Computed values

Ti at the Σ5 (310)[001] symmetric tilt grain boundary in fcc Cu, solute coverage 1.24 atoms/nm² by PBEsol (remark: the same calculation in r2SCAN missed its lab check) -> solute segregation energy from its most stable site in bulk Cu to the most favourable segregation site (negative for exothermic segregation) -0.80 eV